Bi2SSeI2 in Pm, sheet, 3 layers | HSEsol | calculated bandgap 1.85 eV
MgAg6Al in P4/mmm, neutral Ag-on-Al antisite defect, 32-atom host supercell | PBEsol | density of electronic states g(E) within roughly 0.4 eV on either side of the Fermi level 0.285 states/eV per atom
Mg6InBi5 in P-1 | PBEsol | softest optical mode frequency at q = 0 (negative if unstable) 18.77 cm⁻¹
Rb2CdF4 in I4/mmm, (001) slab, 20.7 Å thin film | sX-LDA | calculated E_g^dir 6.710 eV
Bi2In2Sb2Te9 in C2/m, sheet, 1 layer | HSE06+D3(BJ) | calculated E_g^dir 1.036 eV
CaCu6Al6 in C2/m, neutral Al-on-Cu antisite defect (site 1 of 2), 26-atom cell, chemical potentials of the pure elements | PBEsol | formation energy 0.05 eV
Y5MoWS12 in C2 | MVS | calculated bandgap 0.00 eV
Zr5Te3S in Cm | PBEsol | density of electronic states g(E) within roughly 0.4 eV on either side of the Fermi level 0.637 states/eV per atom | alloy formation enthalpy from the I4/m parent compounds Zr5Te4 and Zr5S4 12.62 meV per atom
Nb5GaSb2 in C2/c, Cd at the Ga position, substituted fraction x = 1/4 | SG4 | density of electronic states g(E) within roughly 0.4 eV on either side of the Fermi level 0.581 states/eV per atom
TaW4MoN6 in P3m1, neutral W vacancy defect (site 1 of 4), 48-atom host supercell | r2SCAN | average outward displacement of the defect's nearest neighbors 0.030 Å | maximum displacement of a host atom from its unrelaxed position 0.261 Å
TiCuAl in P-6m2 | PET-OMat-S (machine-learned potential) | volume per atom 14.9 Å³/atom
Zr6ON in P312 | PBEsol | volume per atom 17.6 Å³/atom